First-principles data

formula & symmetry & method & ⟨q_Bader⟩(Li) [e] & ⟨q_Bader⟩(Ca) [e] & ⟨q_Bader⟩(Ta) [e] & ⟨q_Bader⟩(Se) [e] \\
\hline
Ca2Li3Se6Ta & C2/m, #12 & r2SCAN & 0.90 & 1.48 & 2.06 & -1.29 \\